Calculated properties

[r2SCAN meta-GGA] EuOs2P2 [I4/mmm, tetragonal], face: (0 0 1): equilibrium crystal shape (ECS) flatness = 2.01, elongation of the crystal's equilibrium form = 1, relative area of the {001} form in the equilibrium morphology = 19 %
[r2SCAN meta-GGA] CuNbF6 [P-31c, trigonal]: equilibrium crystal shape (ECS) flatness = 1, elongation of the crystal's equilibrium form = 1.16, Wulff shape sphericity Ψ = 0.93, formation energy at a particle size of 5 nm = -2.799 eV per atom